DFT results

titanium [P6_3/mmc], freestanding 0.42-nm-diameter nanowire oriented along the [10-10] direction, 4 atoms per repeat; r2SCAN (remark: magnetic here, unlike the bulk, perhaps spuriously); average change in bond distances from the unrelaxed bulk cut to the optimized geometry -2.6 %; maximum internuclear distance across the wire 2.3 angstrom